At the PET-OMat-S (machine-learned potential) level, the Mg-Pt-Ag compound MgPt4Ag [F-43m, no. 216] shows a min. optical phonon freq. at Γ (imag. as negative) of -31.70 cm-1.